crystal & symmetry & theory & calculated band gap Eg [eV] \\
\hline
Ba3SnAs3 & Pnma, #62 & r2SCAN+rVV10 & 0.00 \\
Cd2ClF3 & Cmcm & HSE & 4.34 \\